Task: estimate the PBEsol on r2SCAN geometries result for an Ge atom inserted into amorphous Ti₄₂Si₈N₅₀ (starting positions at the largest voids, after relaxation, mean over sites) (remark: the same calculation in r2SCAN missed its lab check; a learned potential made the glass; the glass settled further at some sites; other atoms move most in some hops; single hops understate the barrier to diffusion).
Answer: barrier of the easiest single hop 1.55 eV